{"compound": "the reaction AlCpCl2* → AlCpCl* + Cl* on Al-terminated NiAl(100)", "method": "harmonic transition-state theory on rev-vdW-DF2", "remark": "this method missed its lab check on barriers", "log10 of the reaction probability per collision from the gas (300 °C)": 0.0}
{"compound": "a Si vacancy with added H near the interface of pseudomorphic Si0.5Ge0.5 on Si(001)", "system": "3.4 Å into the Si from interface 1", "method": "HSE06", "remark": "one site in one model; one charge is only metastable; this method missed its lab check", "transition level above valence band of Si0.5Ge0.5 (+1/0) [eV]": -0.26, "transition level above valence band of Si0.5Ge0.5 (-1/-2) [eV]": 0.74}
{"compound": "amorphous In-Ga-Zn oxide (In:Ga:Zn = 5:1:3)", "system": "In atom (bonded to 6 O; 3.61 Å from the defect) at an O vacancy holding one H (charge -1; as H on metal; the missing O was bonded to 1 In, 1 Ga and 1 Zn; nearest metals Zn at 1.5 Å, In at 2.1 Å, Ga at 2.5 Å, Zn at 3.3 Å and Zn at 3.4 Å)", "method": "LAK on r2SCAN geometries", "remark": "such values missed their lab check, which had only other elements; a learned potential made the glass; it may ionize in a larger cell; metals trap two of the electrons, and in HSE06 such forms are almost never as stable as charge +1; the sign means little, as η is near 1", "quadrupole coupling C_Q of ¹¹⁵In [MHz]": 119}
{"compound": "β-Ga2O3:La (C2/m, [La] = 6.3×10²⁰ cm⁻³, on 1.67% of Ga sites)", "system": "neutral dopants periodically arranged on sites with 6-fold oxygen coordination, undoped lattice constants from r2SCAN, SOC omitted", "method": "TASK on r2SCAN geometries", "remark": "not checked against measurements", "shift of the valence band edge on doping (aligned at the host's cores) [eV]": 0.000, "spectral weight kept by the valence band edge [%]": 95, "share of the valence band edge on La [%]": 0.3, "shift of the conduction band edge on doping (aligned at the host's cores) [eV]": 0.065, "spectral weight kept by the conduction band edge [%]": 96, "share of the conduction band edge on La [%]": 0.2}
{"compound": "amorphous Ga-Zn mixed oxide with a molar Ga-to-Zn ratio of 1:5", "system": "Zn atom (with a share of the trapped electrons; neighbours O at 1.91, 1.97 and 2.25 Å; nearest metal Zn at 2.49 Å; 4.9 Å from the defect) at interstitial H (charge -1; as a hydroxyl; nearest metals Zn at 2.5 Å, Zn at 2.5 Å, Zn at 2.8 Å, Zn at 2.9 Å and Ga at 3.0 Å)", "method": "r2SCAN", "remark": "such values missed their lab check; a learned potential made the glass; metals trap two of the electrons, and in HSE06 such forms are almost never as stable as charge +1; includes a lasting rearrangement of the glass", "quadrupole coupling C_Q of ⁶⁷Zn [MHz]": 31.8, "field-gradient asymmetry η": 0.25}
{"compound": "zircon-type HfSiO4", "system": "complex formed by Si on the Hf site and Si on the Hf site, charge -1, spin 1/2, about C1 symmetry, nucleus: O with 2 Si at 1.66 to 1.67 Å and 1 Hf at 2.31 Å, 1.67 Å from the atom with the most spin", "method": "r2SCAN on HSE06 geometries", "remark": "this charge is never the stable one", "quadrupole coupling eQVzz/h of ¹⁷O [MHz]": -4.66, "net spin on the atom (in its Voronoi cell) [electrons]": 0.036}
{"compound": "Al(CH3)3 adsorbed on Al-terminated γ-TiAl(110) precovered with 17.5 F per nm²", "system": "1.37 nm² cell", "method": "optB88-vdW//rev-vdW-DF2", "remark": "the same calculation in rev-vdW-DF2 missed its lab check on clean surfaces; the surface itself rearranges; an adsorbed state may be short-lived; the layer has a lower arrangement that the search missed; the search may have missed a lower arrangement of the layer; may include a further rebuilding of the surface; it binds differently on the clean surface", "change in adsorption energy from the clean surface (positive if weaker) [eV]": -0.11}
{"compound": "the reaction Al(CH3)2Cl* → Al(CH3)2* + Cl* on Al-terminated RuAl(100) precovered with 1.9 dmbd per nm²", "system": "1.61 nm² cell, dmbd: 2,3-dimethylbutadiene", "method": "RPBE//rev-vdW-DF2", "remark": "the barrier may be too high, as the path starts above the reactants' lowest state; the saddle has no imaginary mode on a rigid slab", "activation barrier from the adsorbed reactant [eV]": 0.20, "energy of the transition state relative to the gas-phase reactant [eV]": 0.16}